DFT results

r²SCAN with HSE06 band edges predicts that Au on Ba's site in rhombohedral BaTiO3 (space group R3m) (remark: such peaks were too low in GaN; this method missed its lab check on levels) has an emission peak if radiative (hole capture at charge 0) of 1.02 eV.
r²SCAN with HSE06 band edges gives Ir on In's site in InAlP2 (space group P-4m2) (remark: such peaks were too low in GaN) an emission peak if radiative (hole capture at charge -1) of 1.24 eV.